Simulation summary

crystal & space group & case & method & remark & result & measured \\
\hline
N-melilite (Y$_2$Si$_3$N$_4$O$_3$) & - & (100) facet, 7.6 Å slab & GGA-PBEsol & - & computed band gap E$_g$ 1.44 eV & - \\
rhombohedral Sb$_2$Se$_3$ & No. 166 & freestanding sheet, 1-layer & r²SCAN+rVV10 & - & computed E$_g$ (direct) 1.031 eV & bulk Sb2Se3 (orthorhombic, Pnma): smallest direct gap 1.17 eV (298 K) \\
Cd1 Hg3 S3 Se3 Zn2 & No. 157 & - & r²SCAN & - & length of lattice vector a 7.187 angstrom; lattice constant c 6.782 angstrom; theoretical density 6.448 g/cc; average nearest-neighbor distance ⟨d$_{NN}$⟩ 2.458 angstrom; minimum interatomic distance 2.329 angstrom & - \\
ordered Ca$_{0.75}$Sr$_{0.25}$ & No. 221 & (111) facet, 9.7 Å slab & GGA-PBEsol & - & γ$_{surf}$ 0.48 J m-2 & - \\
Ru2CuAl & Pmn21 & - & PW91 & - & computed band gap E$_g$ 0.00 eV & - \\
Ge2 W1 & No. 139 & (001) facet, 16.6 Å slab & rVV10 & - & DOS within ~0.2 eV of E$_F$ 0.654 states/eV per atom & - \\
Ta3B2 & - & (100) film, about 9 Å thick & GGA-PBE & - & DOS within ~0.2 eV of E$_F$ 0.525 states/eV per atom & - \\
ordered Mg$_{0.25}$Cd$_{0.25}$Zn$_{0.5}$O & No. 156 & (11$\bar{2}$0) facet, 6.6 Å slab & PBE+D3 & - & computed E$_g$ (direct) 1.618 eV & - \\
SrCaPCl & P4/mmm & (110) surface, 6.1 Å film & PBEsol+D3(BJ) & - & electron affinity χ 2.49 eV & - \\
Al2 Cu1 Ru1 & No. 123 & point defect Cd$_{\mathrm{Al}}$, 1/16 substitution & rSCAN & - & DOS within ~0.4 eV of E$_F$ 0.363 states/eV per atom & - \\
Al1 B1 Ga2 N4 & No. 38 & - & GGA-PBEsol & - & volume per atom 9.7 Å3/atom & - \\
C1 Si3 & No. 156 & point defect As$_{\mathrm{Si}}$ (site 6 of 6), 1/24 substitution & PET-OMat-S (machine-learned potential) & - & energy of substitution 0.16 eV & - \\
Ga2 Nb1 Sc1 & No. 123 & (110) facet, 8.2 Å slab & GGA-PBEsol & - & DOS within ~0.2 eV of E$_F$ 0.769 states/eV per atom & - \\
ordered Zr$_{0.5}$Ti$_{0.5}$Re$_2$ & No. 186 & - & revTPSS & doubtful: it includes the strain energy of another functional's geometry & energy relative to the composition-weighted average of ZrRe$_2$ and TiRe$_2$ in their P63/mmc forms 4.455 meV atom⁻¹ & - \\
Mg1 O3 Sn1 & No. 155 & - & HSE06@PBE & - & computed band gap E$_g$ 3.95 eV & Mg1 O3 Sn1 (phase not stated): optical gap 3.38 eV (film, direct allowed, spray-deposited from 1:1 Mg:Sn solution, annealed at 500 C, Tauc plot) \\
Al6 Ga1 P7 & No. 8 & point defect Cd$_{\mathrm{Al}}$ (site 3 of 6), 1/18 substitution & GGA-PBEsol & doubtful & energy of substitution 1.96 eV & - \\
Al1 Ga2 P3 & No. 44 & (010) facet, 11.7 Å slab & DFT-LDA & doubtful: it includes the strain energy of another functional's geometry & γ$_{surf}$ 0.95 J m-2 & - \\
O2 Pb1 Sn1 & No. 99 & freestanding sheet, 3-layer-thick film & HSE06@PBE & - & computed E$_g$ (direct) 0.963 eV & - \\
Al1 N1 & - & point defect Ge$_{\mathrm{Al}}$, doped at 1 in 18, biaxially strained by -0.5% in the (0001) plane & HSE06+D3(BJ) & doubtful & total spin moment per cell 0.991 μ_B & - \\
ordered InSe$_{0.5}$S$_{0.5}$ & No. 160 & freestanding sheet, 4-layer-thick film & PBE+D3 & doubtful & valence band maximum below the vacuum level 6.08 eV & - \\
Ba1 Nb2 O6 Pb1 & No. 123 & neutral point defect V$_{\mathrm{Ba}}$, pure-element reservoirs, 40-atom supercell & MACE-MPA-0 (machine-learned potential) & - & defect formation energy 2.70 eV & - \\
Ba1 Rh2 & No. 227 & - & r²SCAN & - & length of lattice vector a 7.864 angstrom & a = 7.852 Å (C15) \\
ordered Hf$_{0.5}$Ti$_{0.5}$Si$_2$ & No. 38 & (010) facet, 3.6 Å slab & GGA-PBE & - & electron work function 4.53 eV & - \\
Ti & No. 191 & (11$\bar{2}$0) facet, 6.8 Å slab & spline MEAM (force field) & - & γ$_{surf}$ 1.59 J m-2 & Ti (phase not stated): mean surface energy 1.7 J/m² (high temperature, printed temperature unit doubtful) \\